DFT results

Q: What does r²SCAN+SOC give for NaLa2PaSe6 (space group R3)?
A: The bandgap (r2SCAN, SOC included) is 1.83 eV.

Q: What does r²SCAN+rVV10 give for the cadmium palladium bromide Cd2PdBr8 (space group C2/m, monoclinic)?
A: The electron effective mass me* at 23° to [101] is 5.5 m0, the me* along b is 7.3 m0 and the electron effective mass me* at 15° to [10−1] is 8.9 m0.

Q: What does r2SCAN meta-GGA give for the strontium gold silicide SrAu6Si2 (space group P4/mmm, tetragonal)?
A: The optical dielectric constant (real part, 633 nm) is -7.2 and the imaginary part of the dielectric function at 633 nm is 18.

Q: What does r²SCAN+rVV10 give for AgTeS2O8 (space group C2/m, monoclinic)?
A: The largest local spin moment inside an integration sphere is 0.25 Bohr magnetons.

Task: estimate the r²SCAN+rVV10 result for C16H48Si8 (space group P-1).
Answer: B/G ratio 1.97, longitudinal speed of sound 3.51 km/s, S-wave velocity VS 1.93 km/s, mean sound speed 2.15 km/s, ΘD 300 K and κL,min 0.90 W/(m·K)

Q: What does r²SCAN+rVV10 give for KAgHgBr6 (space group P1)?
A: The n-type DOS effective mass is 3.1 m0, the effective density of states in the conduction band at room temperature is 1.4e+20 cm^-3, the energy difference between the first and second conduction bands is 0.87 eV, the hole effective mass mh* is 2.2 m0, the valence-band density-of-states effective mass is 3.8 m0 and the valence-band effective DOS at room temperature is 1.9e+20 cm^-3.

Q: What does r²SCAN+rVV10 give for Cs2SnI5Br (space group I4mm)?
A: The effective hole mass parallel to the ab plane is 0.70 m0 and the c-axis hole effective mass is 17 m0.

Task: estimate the r2SCAN meta-GGA result for CaIrSn intermetallic (space group P4/nmm, tetragonal).
Answer: electronic DOS at the Fermi energy 0.46 per eV per atom